According to RPBE, Ga diffusion along the Σ7 (321)[-111] symmetric tilt grain boundary in fcc Au (remark: the same calculation in r2SCAN missed its lab check) has a relative energy of substitutional Ga, referenced to the most stable Ga state there of 0.00 eV, an excess energy of the Ga_Au–V_Au defect complex over the most favorable Ga state there of 0.24 eV and an excess energy of interstitial or interstitialcy Ga over the most favorable Ga state there of 0.25 eV.